Simulation summary

* (11$\bar{2}$0) hexagonal Lu$_2$O$_2$Se surface [P6$_3$/mmc], 3.7 Å thick film: PBEsol calculated band-gap energy 2.5 eV
* trigonal Y$_6$CoSn$_2$ intermetallic [P31m], neutral antisite Y on the Sn sublattice (Y$_\text{Sn}$), pure-element reservoirs, 27-atom supercell: OFR2 (remark: doubtful: it includes the strain energy of another functional's geometry) E$_{form}$ 2.2 eV
* tetragonal LiSrBi intermetallic [P4/nmm]: PET-MAD-S 1.6 (machine-learned potential) B$_0$ 28 GPa
* trigonal Rb$_2$LiIrH$_6$ (rubidium lithium iridium hydride) [P$\bar{3}$m1]: PET-OMat-S+D3(BJ) (machine-learned potential) (remark: without LO-TO splitting) highest phonon wavenumber at q = 0 (without LO–TO splitting) 1959 cm^-1
* (0 1 0) monoclinic Sr$_2$SnO$_2$S$_2$ surface [C2/m], 9.5 Å thick film: TASK calculated min. direct gap 3.060 eV
* monoclinic Ge$_{11}$C [C2], neutral Ge self-interstitial (Ge$_\text{i}$), 24-atom simulation cell, Ge-rich chemical potentials: PBEsol E$_{form}$ 1.2 eV
* triclinic Bi$_3$Sb$_3$S$_2$Te$_7$ [P1], substitutional Se impurity at the Te site (Se$_\text{Te}$) (site 1 of 7), 1 out of 14: r2SCAN+D3(BJ) (remark: doubtful: it includes the strain energy of another functional's geometry) substitutional energy -0.3 eV
* monoclinic InAl$_3$As$_3$Sb [C2], neutral antisite As on the Al sublattice (As$_\text{Al}$) (next to 2 As and 2 Sb), pure-element reservoirs, 48-atom supercell: HSE06 (remark: doubtful: it includes the strain energy of another functional's geometry) E$_{form}$ 2.2 eV
* tetragonal RbCaSb (rubidium calcium antimonide) [P4/nmm], (1 0 0)-oriented surface, 8.0 Å thick film: r²SCAN CBM depth below vacuum 2.4 eV
* RhCoNiAl3 [P4mm], (110) surface, 6.2 Å film: PBEsol calculated band-gap energy 0.0 eV
* orthorhombic Sc$_2$CoRh$_3$Sn$_2$ intermetallic [Fmmm]: HSE06 calculated band-gap energy 0.0 eV
* monoclinic Y$_6$CSe$_5$ [C2/m]: r²SCAN shortest interatomic distance 2.526 Å
* tetragonal CuPN$_2$ [I$\bar{4}$2d], substitutional Pt impurity at the P site (Pt$_\text{P}$), 1 out of 8: PBEsol calculated widest gap in the density of states around E$_F$ 1.075 eV, calculated electronic gap between occupied and empty levels 0.000 eV
* triclinic SbP [P$\bar{1}$]: rVV10 mean density of states in a window of roughly ±0.2 eV centred on E$_F$ 0.184 states/eV per atom, mean magnitude of the group velocity on the Fermi surface 9.351 10⁵ m/s
* YRhGa [Pnma], (010) surface, 4.3 Å film: r²SCAN (remark: doubtful) mean density of states in a window of roughly ±0.2 eV centred on E$_F$ 0.771 states/eV per atom
* Be2ZnTe3 [Cc]: r2SCAN+D4 calculated widest gap in the density of states around E$_F$ 2.394 eV, calculated electronic gap between occupied and empty levels 2.394 eV